{"formula": "Cu2Al3", "sg": "P-3m1", "case": "(11-20) surface, 8.2 Å film", "xc": "CHGNet 0.3.0 (machine-learned potential)", "surface energy [J/m2]": 0.73}
{"formula": "HfZr3Sb2As2", "sg": "P3m1", "xc": "r²SCAN", "lattice constant a [Å]": 3.926, "lattice constant c [Å]": 13.31}
{"formula": "2H-VS₂", "case": "isolated sheet, 3-layer", "xc": "r²SCAN+rVV10", "net magnetic moment [μB/atom]": 0.33}
{"formula": "Al₂SiO₅", "sg": "No. 58", "case": "Cd on the Al site (5-fold site), 1 out of 8", "xc": "HSE06", "lattice constant a [Å]": 8.001, "lattice constant b [Å]": 8.005, "lattice constant c [Å]": 5.614, "mean distance from the doped site to its 5 nearest neighbours [Å]": 2.067, "change in volume per atom [%]": 5.189}
{"formula": "As₂OSe₂", "sg": "No. 12", "xc": "r²SCAN+rVV10", "theoretical band gap [eV]": 0.96}
{"formula": "Sc3NiAl5", "sg": "P31m", "case": "neutral Sc-on-Al antisite (6-fold site), 27-atom cell, from the pure elements", "xc": "SevenNet-0 (machine-learned potential)", "formation energy [eV]": 0.70}
{"formula": "Zr₂Co₂Sn", "case": "slab cut parallel to the (100) plane, thickness: approx. 11 Å, indexing: ordered cell", "xc": "GGA-PBEsol", "work function [eV]": 3.54}
{"formula": "Mg₃Sc₄Cu", "sg": "No. 123", "case": "neutral missing Mg atom (12-fold site), 32-site supercell, all Δμ = 0 relative to the elemental phases", "xc": "HSE06", "remark": "doubtful: it includes the strain energy of another functional's geometry", "formation energy [eV]": 1.82}
{"formula": "A15 Cr₃Pt", "case": "Mn on the Pt site, 1 out of 8", "xc": "r²SCAN+rVV10", "substitution energy [eV]": 0.34}
{"formula": "VW", "sg": "No. 221", "case": "Ti on the vanadium site, 1 out of 16", "xc": "GGA-PBEsol", "substitution energy [eV]": 0.42}
{"formula": "Mg3Y3Cu2Ga", "sg": "P31m", "case": "neutral Ga-on-Y antisite, 27-atom cell, from the pure elements", "xc": "r²SCAN", "formation energy [eV]": 1.21}
{"formula": "HfZr₂C₃", "sg": "No. 139", "case": "B on the C site (next to 4 Hf and 2 Zr), 1 out of 15", "xc": "r²SCAN", "density of states within about 0.4 eV of the Fermi level [states/eV per atom]": 0.174}